Calculated properties

cubic BN, nickel on the boron site (NiB), charge -1, spin 1, about Cs symmetry, nucleus: B with 4 N at 1.50 to 1.58 Å, 2.64 Å from the atom with the most spin, mean of 2 alike / r2SCAN on HSE06 geometries (remark: in a test radical the isotropic part was over 25% off the all-electron value) / isotropic ¹¹B hyperfine coupling a: -2.73 MHz / axial ¹¹B hyperfine coupling b (A∥ = a + 2b): 1.16 MHz